DFT results

When monoclinic InThMo$_2$N$_5$ (P2) is calculated with r2SCAN, the average volume per atom is 12.9 Å³/atom.

When triclinic B$_2$N$_2$Se (P1) is calculated with r2SCAN, the average volume per atom is 18.2 Å³/atom.

When monoclinic CuZnV$_2$O$_6$ (C2) is calculated with r2SCAN+U, the average volume per atom is 12.1 Å³/atom.

When monoclinic Ta$_3$Sb$_4$ (C2/m) is calculated with r2SCAN+rVV10, the average volume per atom is 22.0 Å³/atom.